Calculated properties

With transition-state theory with Eckart tunneling on PW6B95-D3(BJ)//ωB97X-D3(BJ), we obtain for the gas-phase oxidative addition Rh(CH2CHCH2)(CO) + H2O → RhH(CH2CHCH2)(OH)(CO) (remark: the same calculation in ωB97M-V missed its lab check on rates; may be far slower at low pressure) a common logarithm of the high-pressure limiting rate coefficient in cm³ molecule⁻¹ s⁻¹ at 100 °C of -21.9, a common logarithm of the high-pressure limiting rate coefficient in cm³ molecule⁻¹ s⁻¹ at 200 °C of -20.2, a common logarithm of the high-pressure limiting rate coefficient in cm³ molecule⁻¹ s⁻¹ at 300 °C of -19.0 and a common logarithm of the high-pressure limiting rate coefficient in cm³ molecule⁻¹ s⁻¹ at 400 °C of -18.1.